Computed values

r²SCAN+rVV10 run on triclinic BaAg2Te2Se6 [P-1, triclinic] finished: electron mass (at 16° from b) = 0.33 m_e, electron mass (at 20° from [10−1]) = 0.57 m_e, electron mass (at 19° from [1−11]) = 1.2 m_e